{"formula": "CdZnTe2", "sg": "P-4m2, #115", "case": "neutral Cd-on-Te antisite (Cd_Te) (next to 4 Cd), periodic cell with 32 atoms", "xc": "GGA-PBEsol", "remark": "doubtful: the cell isn't fully relaxed", "cell spin magnetic moment [μB]": 0.772, "maximum atom-resolved spin moment [μB]": 0.079}